[r2SCAN] MgCu6Zn6 (Immm): shortest Cu–Cu bond length = 2.46 Å, shortest Cu–Zn distance = 2.47 Å, shortest Mg–Zn distance = 2.86 Å